Calculated properties

| Compound | Symmetry | Case | Functional | Strain energy per atom [meV per atom] | Uniaxial tensile stress (negative in compression) [GPa] |
|---|---|---|---|---|---|
| Mo2GaC MAX phase | P63/mmc, #194 | -2% [1-100] uniaxial strain | PET-OMat-S (machine-learned potential) | 3.632 | -4.410 |